Simulation summary

Compound	Symmetry	System	Method	Remark	Result
alpha-lithium oxide	-	on the r2SCAN structure	DD-RSH-CAM	-	calculated least direct gap 9.55 eV
perovskite potassium cobalt fluoride	Pm-3m, no. 221	-	r²SCAN+U	the highest of several; with HSE06's ε∞	LO phonon at Γ 527 cm⁻¹